First-principles data

Lu-substituted wurtzite GaN (33.3% cation-site substitution), (0001) thin film under +2% biaxial strain, one quasirandom Ga<sub>32</sub>Lu<sub>16</sub>N<sub>48</sub> supercell | r2SCAN (remark: not checked against measurements) | basal-plane static dielectric constant at fixed strain: 11.09 | ε<sub>zz</sub> (static, z ∥ c) at constant strain: 14.49
wurtzite ZnS with Mg on 16.7% of the cation sites, stress-free, one quasi-random Zn40Mg8S48 cell | r2SCAN+rVV10 (remark: not checked against measurements) | basal-plane static dielectric constant at fixed strain: 7.84 | ε<sub>zz</sub> (static, z ∥ c) at constant strain: 8.32 | ordinary component of the high-frequency dielectric tensor, E ⊥ c: 5.09 | ε<sub>∞</sub>,∥: 5.20
(Li, Ti)-codoped w-GaN with Li on 8.33% and Ti on 16.7% of cation sites, stress-free, Ga<sub>36</sub>Ti<sub>8</sub>Li<sub>4</sub>N<sub>48</sub> SQS supercell, one configuration | r2SCAN (remark: not checked against measurements) | basal-plane static dielectric constant at fixed strain: 11.11 | ε<sub>zz</sub> (static, z ∥ c) at constant strain: 12.56